Simulation summary

Q: What does HSE06@PBE give for tetragonal NaO4I (space group I41/a) (-2.4% [110] uniaxial strain)?
A: The calculated bandgap energy is 3.96 eV.

Task: estimate the PET-OMAD-S (machine-learned potential) result for TiSi2O6 (space group C2) (+2% biaxial strain in the (100) plane).
Answer: mean atomic volume 15.4 Å³/atom